Task: estimate the r2SCAN+U result for orthorhombic Ca(VO)2(PO4)2 (No. 43) (for T = 600 K).
Answer: lattice thermal conductivity 2.3 W/(m K), isotopically pure lattice thermal conductivity 2.3 W/(m K), lattice thermal conductivity in 100 nm grains 2.0 W/(m K), lattice thermal diffusivity 0.70 mm²/s, isochoric heat capacity 3.25 MJ/(m³ K) and heat capacity weighted anharmonic linewidth percent of frequency 4.9

Q: What does r2SCAN+rVV10 give for rhombohedral RhTe6I3 (No. 167) (for T = 300 K)?
A: The lattice thermal conductivity is 0.92 W/(m K), the isotopically pure lattice thermal conductivity is 0.92 W/(m K), the lattice thermal conductivity in 100 nm grains is 0.75 W/(m K), the lattice thermal diffusivity is 0.78 mm²/s, the isochoric heat capacity is 1.17 MJ/(m³ K) and the heat capacity weighted anharmonic linewidth percent of frequency is 2.0.

Q: What does r2SCAN+U give for rhombohedral ZnMn2GeO6 (No. 146) (for T = 600 K)?
A: The lattice thermal conductivity is 3.3 W/(m K), the isotopically pure lattice thermal conductivity is 3.3 W/(m K), the lattice thermal conductivity in 100 nm grains is 2.6 W/(m K), the lattice thermal diffusivity is 0.87 mm²/s, the isochoric heat capacity is 3.77 MJ/(m³ K) and the heat capacity weighted anharmonic linewidth percent of frequency is 4.1.

Q: What does DFT-r2SCAN give for trigonal BaMnRhO6 (barium manganese rhodium oxide) (No. 149) (for T = 300 K)?
A: The lattice thermal conductivity is 5.3 W/(m K), the isotopically pure lattice thermal conductivity is 5.3 W/(m K), the lattice thermal conductivity in 100 nm grains is 4.3 W/(m K), the lattice thermal diffusivity is 2.4 mm²/s, the isochoric heat capacity is 2.22 MJ/(m³ K) and the heat capacity weighted anharmonic linewidth percent of frequency is 1.4.

Task: estimate the r2SCAN+U result for monoclinic CsCoF3 (cesium cobalt fluoride) (No. 12) (for T = 300 K).
Answer: lattice thermal conductivity (a) 1.7 W/(m K), lattice thermal conductivity (b) 1.6 W/(m K) and lattice thermal conductivity (c) 2.2 W/(m K)

Task: estimate the DFT-r2SCAN result for rock-salt scandium(III) nitride (No. 225) (for T = 600 K).
Answer: lattice thermal conductivity 17 W/(m K), isotopically pure lattice thermal conductivity 17 W/(m K), lattice thermal conductivity in 100 nm grains 13 W/(m K), lattice thermal diffusivity 5.2 mm²/s, isochoric heat capacity 3.37 MJ/(m³ K) and heat capacity weighted anharmonic linewidth percent of frequency 3.0

Q: What does DFT-r2SCAN give for monoclinic Pb2CdTeO6 (No. 15) (for T = 300 K)?
A: The lattice thermal conductivity (a) is 1.2 W/(m K), the lattice thermal conductivity (b) is 1.2 W/(m K) and the lattice thermal conductivity (c) is 1.4 W/(m K).

Task: estimate the DFT-r2SCAN result for cubic ZnIr2Se4 (zinc iridium selenide) (No. 227) (for T = 600 K).
Answer: lattice thermal conductivity 8.0 W/(m K), isotopically pure lattice thermal conductivity 8.1 W/(m K), lattice thermal conductivity in 100 nm grains 4.2 W/(m K), lattice thermal diffusivity 4.1 mm²/s, isochoric heat capacity 1.97 MJ/(m³ K) and heat capacity weighted anharmonic linewidth percent of frequency 2.2

Q: What does DFT-r2SCAN give for monoclinic Sr2ZnAsN (No. 11) (for T = 300 K)?
A: The lattice thermal conductivity is 3.8 W/(m K), the isotopically pure lattice thermal conductivity is 3.8 W/(m K), the lattice thermal conductivity in 100 nm grains is 2.7 W/(m K), the lattice thermal diffusivity is 2.2 mm²/s, the isochoric heat capacity is 1.68 MJ/(m³ K) and the heat capacity weighted anharmonic linewidth percent of frequency is 1.6.

Task: estimate the DFT-r2SCAN result for Pb5ZrTi4O15 (Cmm2) (at 300 K).
Answer: lattice thermal conductivity (a) 2.6 W/(m K), lattice thermal conductivity (b) 2.7 W/(m K) and lattice thermal conductivity (c) 1.8 W/(m K)

Task: estimate the DFT-r2SCAN result for monoclinic Ti3SnO8 (titanium tin oxide) (No. 3) (for T = 600 K).
Answer: lattice thermal conductivity (a) 4.3 W/(m K), lattice thermal conductivity (b) 3.0 W/(m K) and lattice thermal conductivity (c) 5.0 W/(m K)

Task: estimate the r2SCAN+rVV10 result for α-bismuth(I) bromide (No. 12) (for T = 300 K).
Answer: lattice thermal conductivity (b) 1.7 W/(m K)

Q: What does r2SCAN+rVV10 give for WMoSe3S (P3m1) (at 600 K)?
A: The lattice thermal conductivity (a) is 33 W/(m K), the lattice thermal conductivity (b) is 33 W/(m K) and the lattice thermal conductivity (c) is 0.66 W/(m K).

Q: What does DFT-r2SCAN give for orthorhombic Zn2(SeO3)F2 (No. 62) (for T = 300 K)?
A: The lattice thermal conductivity is 3.2 W/(m K), the isotopically pure lattice thermal conductivity is 3.3 W/(m K), the lattice thermal conductivity in 100 nm grains is 2.5 W/(m K), the lattice thermal diffusivity is 1.2 mm²/s, the isochoric heat capacity is 2.79 MJ/(m³ K) and the heat capacity weighted anharmonic linewidth percent of frequency is 3.0.

Task: estimate the r2SCAN+rVV10 result for monoclinic Pb2CdO2Br2 (No. 12) (for T = 300 K).
Answer: lattice thermal conductivity (a) 2.5 W/(m K), lattice thermal conductivity (b) 3.1 W/(m K) and lattice thermal conductivity (c) 1.5 W/(m K)

Q: What does DFT-r2SCAN give for BaCaF2 (R-3m) (at 300 K) (remark: metallic, and in good metals electrons carry most of the heat; the lattice part leaves out scattering by electrons, so may be too high)?
A: The lattice thermal conductivity is 5.2 W/(m K), the isotopically pure lattice thermal conductivity is 5.2 W/(m K), the lattice thermal conductivity in 100 nm grains is 2.9 W/(m K), the lattice thermal diffusivity is 3.5 mm²/s, the isochoric heat capacity is 1.47 MJ/(m³ K) and the heat capacity weighted anharmonic linewidth percent of frequency is 2.0.

Task: estimate the r2SCAN+rVV10 result for rhombohedral Ba3LaBiS6 (barium lanthanum bismuth sulfide) (No. 167) (for T = 600 K).
Answer: lattice thermal conductivity (a) 0.70 W/(m K), lattice thermal conductivity (b) 0.70 W/(m K) and lattice thermal conductivity (c) 1.0 W/(m K)

Q: What does r2SCAN+rVV10 give for orthorhombic BaSrMgAs2 (barium strontium magnesium arsenide) (No. 36) (for T = 300 K)?
A: The lattice thermal conductivity (a) is 2.7 W/(m K), the lattice thermal conductivity (b) is 1.4 W/(m K) and the lattice thermal conductivity (c) is 2.1 W/(m K).

Q: What does DFT-r2SCAN give for SrCaZnAsP (Cmc21) (at 300 K)?
A: The lattice thermal conductivity (a) is 3.7 W/(m K), the lattice thermal conductivity (b) is 1.9 W/(m K) and the lattice thermal conductivity (c) is 2.5 W/(m K).

Q: What does r2SCAN+rVV10 give for HfS2 (R-3m) (at 300 K)?
A: The lattice thermal conductivity (a) is 14 W/(m K), the lattice thermal conductivity (b) is 14 W/(m K) and the lattice thermal conductivity (c) is 2.0 W/(m K).

Task: estimate the DFT-r2SCAN result for tetragonal HfTiSi2O8 (No. 119) (for T = 300 K).
Answer: lattice thermal conductivity (a) 10 W/(m K), lattice thermal conductivity (b) 10 W/(m K) and lattice thermal conductivity (c) 9.4 W/(m K)

Task: estimate the r2SCAN+U result for monoclinic SrCaMnGaO5 (No. 5) (for T = 300 K).
Answer: lattice thermal conductivity (a) 3.2 W/(m K), lattice thermal conductivity (b) 4.0 W/(m K) and lattice thermal conductivity (c) 3.7 W/(m K)

Task: estimate the r2SCAN+rVV10 result for orthorhombic scandium sesquitelluride (No. 70) (for T = 600 K).
Answer: lattice thermal conductivity (a) 1.7 W/(m K), lattice thermal conductivity (b) 1.9 W/(m K) and lattice thermal conductivity (c) 1.8 W/(m K)

Q: What does DFT-r2SCAN give for orthorhombic CeSi3N5 (No. 19) (for T = 600 K)?
A: The lattice thermal conductivity is 4.1 W/(m K), the isotopically pure lattice thermal conductivity is 4.1 W/(m K), the lattice thermal conductivity in 100 nm grains is 3.1 W/(m K), the lattice thermal diffusivity is 1.4 mm²/s, the isochoric heat capacity is 2.99 MJ/(m³ K) and the heat capacity weighted anharmonic linewidth percent of frequency is 1.8.

Q: What does r2SCAN+rVV10 give for V2O5 (C2/m) (at 300 K)?
A: The lattice thermal conductivity is 7.4 W/(m K), the isotopically pure lattice thermal conductivity is 7.4 W/(m K), the lattice thermal conductivity in 100 nm grains is 5.3 W/(m K), the lattice thermal diffusivity is 3.1 mm²/s, the isochoric heat capacity is 2.39 MJ/(m³ K) and the heat capacity weighted anharmonic linewidth percent of frequency is 2.6.
When V2O5 (Pmmn) is measured, the thermal conductivity is 4.4 W/(m K) (298 K).

Q: What does DFT-r2SCAN give for Ba4ZrO6 (R-3c) (at 600 K)?
A: The lattice thermal conductivity is 1.3 W/(m K), the isotopically pure lattice thermal conductivity is 1.3 W/(m K), the lattice thermal conductivity in 100 nm grains is 1.2 W/(m K), the lattice thermal diffusivity is 0.58 mm²/s, the isochoric heat capacity is 2.18 MJ/(m³ K) and the heat capacity weighted anharmonic linewidth percent of frequency is 7.5.

Task: estimate the r2SCAN+U result for monoclinic LiCo2O4 (lithium cobalt oxide) (No. 10) (for T = 600 K).
Answer: lattice thermal conductivity (a) 8.8 W/(m K), lattice thermal conductivity (b) 12 W/(m K) and lattice thermal conductivity (c) 2.0 W/(m K)

Q: What does DFT-r2SCAN give for hexagonal Sr3V2O3S4 (No. 173) (for T = 300 K)?
A: The lattice thermal conductivity (a) is 1.1 W/(m K), the lattice thermal conductivity (b) is 1.1 W/(m K) and the lattice thermal conductivity (c) is 1.9 W/(m K).

Task: estimate the DFT-r2SCAN result for CdUO4 (Cmmm) (at 600 K).
Answer: lattice thermal conductivity (a) 4.4 W/(m K), lattice thermal conductivity (b) 2.9 W/(m K) and lattice thermal conductivity (c) 6.1 W/(m K)

Task: estimate the r2SCAN+rVV10 result for triclinic ZnGa2TeSe3 (No. 1) (for T = 600 K).
Answer: lattice thermal conductivity 3.5 W/(m K), isotopically pure lattice thermal conductivity 3.6 W/(m K), lattice thermal conductivity in 100 nm grains 2.3 W/(m K), lattice thermal diffusivity 2.2 mm²/s, isochoric heat capacity 1.61 MJ/(m³ K) and heat capacity weighted anharmonic linewidth percent of frequency 2.0

Task: estimate the DFT-r2SCAN result for scheelite holmium vanadate (for T = 600 K).
Answer: lattice thermal conductivity (a) 3.7 W/(m K), lattice thermal conductivity (b) 3.7 W/(m K) and lattice thermal conductivity (c) 3.2 W/(m K)

Q: What does DFT-r2SCAN give for trigonal SrMnRhO6 (strontium manganese rhodium oxide) (No. 149) (for T = 600 K)?
A: The lattice thermal conductivity (a) is 3.9 W/(m K), the lattice thermal conductivity (b) is 3.9 W/(m K) and the lattice thermal conductivity (c) is 1.9 W/(m K).